Simulation summary

TiWCu (P4/nmm) | BEEF-vdW | average volume per atom: 15.0 Å3/atom
TaVSi(001) surface (Pnma), 15.7-Å-thick slab | r²SCAN | surface energy γ: 3.02 J/m^2